Crystal	Symmetry	System	Method	Remark	Surface energy γ [J m⁻²]
(010) lithium manganese arsenate surface	Pnma	-	r²SCAN+U	-	0.75
(101) indium titanate surface	Pnma	-	DFT (r2SCAN)	-	0.93
Sc2(CN2)3	R-3c	(01-12) surface	r²SCAN+rVV10	-	0.66
Mn2GeO4	Pnma	(100) surface	r²SCAN+U	-	0.81
Hf2NbIn	Cmcm	(001) surface	r²SCAN+rVV10	-	2.09
(11-20) Dy2Fe14Al3 surface	R-3m	-	DFT (r2SCAN)	-	1.87
(20-21) LiCo6Ge6 surface	P6/mmm	-	DFT (r2SCAN)	-	1.61
(010) Rb2Au4Cd5 surface	Fmmm	-	DFT (r2SCAN)	-	0.41
(100) SrLaTa2O3N3 surface	P1	-	DFT (r2SCAN)	-	1.43
MgHgTeSe	R3m	(11-20) surface	r²SCAN+rVV10	-	0.36
(001) double perovskite Sr2CaReO6 surface	-	-	DFT (r2SCAN)	-	1.04
(010) Ni7PdGe8 surface	P-1	ISPIN = 1	DFT (r2SCAN)	-	1.41
Y2Zr3Si4	P41212	(302) surface	DFT (r2SCAN)	-	1.78
(001) Y2Ni4AlSi3 surface	P-4m2	ISPIN = 1	DFT (PBEsol)	-	2.09
(0001) Sc3Hf2Sb3 surface	P6_3/mcm	-	r²SCAN+rVV10	-	1.51
(001) Pd5GeSb surface	P4/mmm	-	DFT (r2SCAN)	-	1.27
(10-13) Nb2VCo3 surface	P6_3/mmc	-	DFT (r2SCAN)	-	2.84
(10-10) Ga3O3N surface	R-3m	-	DFT (r2SCAN)	may be polar	2.34
(001) Li2YTa2O7 surface	I4/mmm	-	DFT (r2SCAN)	perhaps lowered by a distortion	0.87
(0001) LuMn6Ge6 surface	P6/mmm	-	DFT (r2SCAN)	-	1.60
CuAlTe2	I-42d	(101) surface	DFT (r2SCAN)	-	0.43
(02-21) Lu3Mg2CrS8 surface	R-3m	-	DFT (r2SCAN)	may be polar	0.78
(10-10) Nb2Fe3Al surface	P6_3/mmc	-	DFT (r2SCAN)	-	2.62
(0001) Zr2PTe surface	R3m	-	DFT (r2SCAN)	-	0.78